Simulation summary

Crystal & System & Theory & Remark & Gain of s electrons in the atom's sphere (relative to the same atom without the defect) \\
\hline
amorphous In-Ga-Zn-O (In:Ga:Zn = 4:1:1) & In atom (with a share of the trapped electrons; neighbours O at 2.12 and 2.16 Å; H at 1.82 Å; nearest metal In at 2.86 Å; 1.44 Å from the defect) at an O vacancy holding one H (charge -1; as H on metal; the missing O was bonded to 3 In; nearest metals In at 1.4 Å, In at 2.2 Å, In at 2.6 Å, In at 3.6 Å and Ga at 3.8 Å) & r²SCAN & a learned potential made the glass; metals trap two of the electrons, and in HSE06 such forms are almost never as stable as charge +1; includes a lasting rearrangement of the glass & 0.22 \\